According to TASK, In_Hf near the a-HfO2/a-InGaZn4O7 interface (at a depth of 2.0 Å in amorphous HfO2 from interface 2, 8-fold coordinated by O) (remark: one site in one model; shallow levels aren't counted; includes a wider rearrangement of the stack) has a stable defect charge at EF − EV = 0, with EV that of a-InGaZn4O7 of 0.00 e and a stable defect charge for the Fermi level at the bottom of the conduction band of amorphous InGaZn4O7 of -1 e.